BaAg₂TlSe₄ (space group I4̄2m) by HSE06 => formation enthalpy -0.71 eV/atom